First-principles data

DFT (PBEsol) run on CsLi3Ta4O12 [No. 204] (remark: without LO-TO splitting) finished: highest zone-center phonon = 847 cm-1